First-principles data

ZnInGaO4 (space group R3m), La-on-Zn substitution (LaZn), ordered model, charge +1 / PBEsol (remark: its small supercell probably lowers the symmetry) / d(La–O) for the 5th nearest O atom: 2.54 Å / k_stretch(La–O) for the 5th nearest O: 2.1 eV/Å²